Calculated properties

Cu6Ca2P5 (#139) | DFT-r2SCAN | T_c (μ* = 0.10) 1.2 K | T_c (μ* = 0.16) 0.35 K
antiperovskite Sr3GeO (#62), evaluated at temperature T = 300 K | r²SCAN+rVV10 | 50% thermal conductivity accumulation frequency 50 1/cm | 90% thermal conductivity accumulation frequency 204 1/cm